A Zn atom (with a share of the trapped electrons; neighbours O at 1.97, 2.04 and 2.16 Å; nearest metal Ga at 2.49 Å; 1.88 Å from the defect) at an O vacancy (charge 0; the missing O was bonded to 1 In, 1 Ga and 2 Zn; nearest metals Ga at 1.6 Å, Zn at 1.9 Å, Zn at 2.5 Å, In at 2.5 Å and Ga at 3.5 Å) in melt-quenched amorphous InGaZnO4 (quench rate 3 K/ps) was studied in LAK ΔSCF on r2SCAN geometries (remark: not checked against measurements; a learned potential made the glass), where its core-level Zn 2p binding-energy shift (relative to its element's mean in the defect-free film) equals -0.48 eV.